Simulation summary

Compound	Space group	Case	Theory	Volume [Å³/atom]
Ti2Co2GeSi	P-6, #174	-1.5% uniaxial strain along [0001]	PET-OMat-S (machine-learned potential)	13.3
YGaN2	R-3m, #166	-	MACE-MPA-0 (machine-learned potential)	12.2
Ca2Mg4AsBi3	Cm	-1.2% uniaxial strain along [001]	MACE-MPA-0 (machine-learned potential)	28.7
Fe3Co2Ni7	P-4m2, #115	-1.2% biaxial strain in the (001) plane	MEAM (force field)	11.1